| compound | symmetry | functional | ω_p [eV] | r.m.s. Fermi speed [×10⁵ m/s] | figure of merit ρ_0λ [×10⁻¹⁶ Ω m²] | plasma frequency along the direction where it is lowest [eV] | Drude plasma energy (maximum over directions) [eV] | ρλ product along the best axis [×10⁻¹⁶ Ω m²] |
|---|---|---|---|---|---|---|---|---|
| Sc₆ZnP₂ | P6̄2m, #189 | r²SCAN | 1.98 | 2.56 | 34.5 | 1.64 | 2.54 | 21.6 |
| Fe5RhAl6 | Cmmm | r²SCAN | 2.66 | 3.33 | 27.5 | 2.30 | 2.91 | 22.7 |
| YbRuIrSi2 | I-4m2 | r²SCAN | 3.75 | 3.37 | 15.7 | 3.47 | 4.24 | 11.9 |
| ordered Zr₀.₇₅Ti₀.₂₅Rh | P4/mmm, #123 | r²SCAN | 4.41 | 3.19 | 9.29 | 4.20 | 4.52 | 8.97 |
| Y4Mg | I4/mmm | r²SCAN | 2.70 | 3.22 | 22.6 | 1.34 | 3.17 | 16.7 |
| ScAg₄ | I4/mmm, #139 | r²SCAN | 4.81 | 7.37 | 16.0 | 4.68 | 4.87 | 15.9 |
| Ni3Rh3Ga | R-3 | r²SCAN | 3.13 | 2.22 | 14.1 | 2.63 | 3.36 | 13.2 |
| Y₂Rh₅SiB₂ | P4/mbm, #127 | r²SCAN | 3.23 | 5.49 | 26.7 | 1.38 | 5.24 | 10.4 |